Calculated properties

When an O atom (bonded to 3 Ga; 3.86 Å from the defect) at interstitial H (charge +1; as a hydroxyl; nearest metals In at 2.6 Å, Ga at 2.6 Å, In at 3.0 Å, Ga at 3.0 Å and Zn at 3.5 Å) in a-InGaZnO4 (low density, 5.53 g/cc) is calculated with DFT (r2SCAN) (remark: not checked against measurements; a learned potential made the glass; includes a lasting rearrangement of the glass; without the cell's charged background, about 0.2 eV higher per unit of positive charge; with the core hole its sign may differ), the ΔE_B(O 1s, initial state) with respect to the pristine-film O average is -0.18 eV and the O 1s binding energy shift without final-state effects, relative to the same atom in the absence of the defect is -0.02 eV.